Simulation summary

formula & case & method & remark & result \\
\hline
bare Co(0001) & I atom (bonded to C, and to 2 Co of the surface) of intact adsorbed EtI, coverage 1.19 per nm² & r²SCAN on r²SCAN+rVV10 geometries & at best metastable, as a reacted form is lower & Bader effective charge of iodine in the ground state 0.03 e; I Bader charge (core-hole state, incl. hole charge) 0.19 e; screening electrons gained by the adsorbate with the core hole (Bader count, which overstates charge transfer) 0.81 \\
OH/H-terminated Si(100)-(2×1) (one of each per dimer, all OH on the same side of the dimer row) & I atom (bonded to Ti; one of 4 alike) of intact adsorbed TiI4, adsorption density 0.85 nm⁻² & r²SCAN on r²SCAN+rVV10 geometries & the surface is metastable, as it has a lower form & Bader effective charge of iodine in the ground state -0.45 e; spread of initial-state I 3d5/2 binding-energy shifts over like sites (maximum minus minimum) 0.35 eV \\
Cu2O(111) (clean surface) & I atom (in H2ISi; bonded to Si, and to Cu of the surface) of reacted SiH2I2 (split into H2ISi (on Cu and O) and I (on Cu)), adsorption density 0.81 nm⁻² & r²SCAN on r²SCAN+rVV10 geometries & another termination may be more stable; the surface is metastable, as it has a lower form; includes a rearrangement of the slab; other products may be lower & Bader effective charge of iodine in the ground state -0.42 e; I Bader charge (core-hole state, incl. hole charge) 0.10 e; screening electrons gained by the adsorbate with the core hole (Bader count, which overstates charge transfer) 0.35 \\